When a recoiling Hf atom in HfO2 (monoclinic baddeleyite structure, axes a < b < c, β = 99°, bonded to 7 O, 192-atom cell at 0 K, kicked along [-1 0.71 -0.52], 22° from pointing at a bonded neighbour, on a line that passes 0.8 Å from the O atom 4.9 Å ahead) is calculated with r²SCAN molecular dynamics, the maximum kinetic energy of any atom other than the PKA at a recoil energy of 35.7 eV is 6.0 eV.
When the Te recoil in Sb2Te3 (tetradymite structure, bonded to 6 Sb, 140-atom cell at 0 K, at r2SCAN+rVV10's lattice, kicked along [0.66 -1 0.34 -0.02], 48° from pointing at a bonded neighbour, on a line that passes 0.9 Å from the Te atom 4.2 Å ahead) is calculated with r²SCAN molecular dynamics, the maximum kinetic energy of any atom other than the PKA at a recoil energy of 6.91 eV is 0.8 eV, the maximum kinetic energy of any atom other than the PKA at a recoil energy of 9.95 eV is 1.4 eV, the maximum kinetic energy of any atom other than the PKA at a recoil energy of 11.9 eV is 2.3 eV, the maximum kinetic energy of any atom other than the PKA at a recoil energy of 14.3 eV is 3.6 eV, the maximum kinetic energy of any atom other than the PKA at a recoil energy of 15.7 eV is 4.4 eV and the maximum kinetic energy of any atom other than the PKA at a recoil energy of 17.2 eV is 5.3 eV.